formula, symmetry, case, method, remark, result
IrCo2, "P-3m1, #164", [0001] axis strained uniaxially by +1.2%, PBEsol, not the ground state, mean transverse strain -0.213 %
TaNb5N6, "C2/m, #12", "biaxial ε_∥ = -1%, (001) plane", PBEsol, -, "density of states within about 0.4 eV of the Fermi level 0.377 states/eV per atom; mean in-plane stress, positive in tension -7.258 GPa"